At the r²SCAN+rVV10 level, MoCl5 adsorbed on a full inhibitor layer of acetic acid (bound by AcOH + OH* → C2H3O2* + H2O; 5.4 per nm²), less one molecule per cell, on amorphous Al<sub>2</sub>O<sub>3</sub> surface bearing 7.2 OH groups per nm² (1.11 nm² cell) (remark: one patch of a glass that a learned potential made; the reference layer relaxed to a lower form; the slab has a lower form) shows a nearest-neighbor distance from the molecule's Mo to inhibitor O of 2.01 Å, a height of the precursor's Mo relative to the undisturbed layer's topmost non-H atom of 0.0 Å and a Bader charge of the adsorbate of -0.23 e.

According to r²SCAN+rVV10, MoO2Cl2 adsorbed on a full inhibitor layer of methanesulfonic acid (bound by MeSO3H + OH* → CH3SO3* + H2O; 3.4 per nm²) on amorphous SiO<sub>2</sub> surface bearing 4.1 OH groups per nm² (1.45 nm² cell) (remark: one patch of a glass that a learned potential made; the slab has a lower form) has a nearest-neighbor distance from the molecule's Mo to inhibitor O of 2.86 Å, a height of the precursor's Mo relative to the undisturbed layer's topmost non-H atom of -0.2 Å and a Bader charge of the adsorbate of 0.00 e.